DFT results

Formula	Symmetry	System	Theory	Result
ReMoS4	-	2D sheet, strained +6% along both in-plane axes	r²SCAN	density of states within about 0.2 eV of the Fermi energy 0.558 states/eV per atom; strain energy per atom 62.65 meV/atom; average in-plane stress (tensile positive) 6.100 N/m
CuAl	C2/m, no. 12	-	r²SCAN	density of states within about 0.2 eV of the Fermi energy 0.279 states/eV per atom; mean Fermi velocity ⟨v_F⟩ 10.16 10⁵ m/s
A15 triniobium aluminide	-	-	GGA-PBEsol	density of states within about 0.2 eV of the Fermi energy 1.518 states/eV per atom
NiPtCoFe	Pmmm, no. 47	under biaxial strain of +2% in the (001) plane	LDA	density of states within about 0.2 eV of the Fermi energy 0.832 states/eV per atom; spin polarization around the Fermi energy -43.15 %; largest on-site spin moment 2.811 μ_B
LaSe	Fm-3m	on the lattice of LaTe	PW91	density of states within about 0.2 eV of the Fermi energy 0.854 states/eV per atom; mean Fermi velocity ⟨v_F⟩ 5.009 10⁵ m/s
AlCuCo2	P-6m2, no. 187	-	GGA-PBE	density of states within about 0.2 eV of the Fermi energy 1.169 states/eV per atom; mean Fermi velocity ⟨v_F⟩ 2.031 10⁵ m/s; spin polarization around the Fermi energy -54.18 %; largest on-site spin moment 1.155 μ_B; polarization-averaged intraband plasma energy 4.551 eV; in-plane Drude plasma frequency 4.555 eV
Al3Co	Pm-3m, no. 221	+3% axial strain along [111] at fixed cross-section	GGA-PBE	density of states within about 0.2 eV of the Fermi energy 0.393 states/eV per atom; mean Fermi velocity ⟨v_F⟩ 5.340 10⁵ m/s; strain energy per atom 7.524 meV/atom; uniaxial normal stress (compression negative) 5.372 GPa
Ni2BaAsSb	I4mm, no. 107	under uniaxial strain of +3% in the [001] direction	GGA-PBEsol	density of states within about 0.2 eV of the Fermi energy 0.724 states/eV per atom; strain energy per atom 1.354 meV/atom; uniaxial normal stress (compression negative) 0.701 GPa